Simulation summary

Ge on Hf's site near the interface of amorphous HfO2 on amorphous InGaZn4O7, 1.1 Å into the amorphous HfO2 from interface 1, at a site bonded to 5 O by TASK (remark: one site in one model; shallow levels aren't counted; includes a wider rearrangement of the stack) -> q(E$_{F}$ = E$_{VBM}$), a-InGaZn$_{4}$O$_{7}$ 2 e, stable defect charge for the Fermi level at the bottom of the conduction band of amorphous InGaZn$_{4}$O$_{7}$ 0.00 e
extra Ga atom at an interstitial site near the amorphous Al$_{2}$O$_{3}$/amorphous InGaZn$_{4}$O$_{7}$ interface, 4.7 Å into the amorphous Al2O3 from interface 1, bonded to 5 O at charge +3, bonded to 1 Al + 2 O at charge +1 by TASK (remark: one site in one model; shallow levels aren't counted) -> q(E$_{F}$ = E$_{VBM}$), a-InGaZn$_{4}$O$_{7}$ 3 e, stable defect charge for the Fermi level at the bottom of the conduction band of amorphous InGaZn$_{4}$O$_{7}$ 1 e